First-principles data

## α-cristobalite SiO2(101) with 4.9 single silanols per nm², surface O atom (bonded to H and Si, and to Hf of the adsorbate; 0.1 Å above the adsorbate-free surface's top heavy atom) beside the adsorbed product of the step O-Hf(NEt2)3* + H → O-Hf(NEt2)2(NEtCHMe)* + H2 (earlier: Hf(NEt2)4 binds at O-H and loses NEt2 as HNEt2), coverage 0.61 per nm²
HSE06 ΔSCF on r2SCAN+rVV10 geometries results
remark: its lab check passed, but had no case like this; the product may have lower forms
EB(O 1s) (adsorbate-free surface E_vac = 0, calibrated to one experimental line): 538.35 eV
O 1s relative binding energy (substrate line set to zero): 0.39 eV